Calculated properties

Calculations on a neutral strontium-on-tellurium antisite defect in SrTeO4 (strontium tellurate) (space group C2/c) (24-atom simulation cell, with respect to the elemental phases) with SevenNet-0 (machine-learned potential) yield a formation energy of 2.59 eV.

With PET-OMAD-S (machine-learned potential), we obtain for a neutral Sn vacancy (4-fold site) in Sr2Ir4ZnSn3 (space group P-4m2) (30-atom cell, from the pure elements) a formation energy of 2.27 eV.